DFT-HSE06 predicts that W substituting for Ga, with H added, near the a-HfO$_{2}$/a-InGaZnO$_{4}$ interface (1.4 Å into the amorphous InGaZnO4 from interface 1) (remark: one site in one model) has a net spin moment of the cell at charge +1 of 1 μ_B and a largest Hirshfeld-projected spin on any one atom, an W atom, charge state +1 of 0.76 μ_B.
DFT-HSE06 gives an N dangling bond (backed by two Al and one Ga) with Se in place of the N near the interface of SiO2 on the polar faces of Al0.25Ga0.75N (1.0 Å into the Al0.25Ga0.75N from interface 2, the N face, (000-1), of Al0.25Ga0.75N against SiO2) (remark: one site in one model; its depth differs with its charge) a net spin moment of the cell at charge +2 of 0.00 μ_B, a d(Se–O), shortest bond of the Se atom, q = +2 of 1.855 Å and a partial charge of the selenium atom from intrinsic atomic orbitals, charge state +2 of 0.46 e.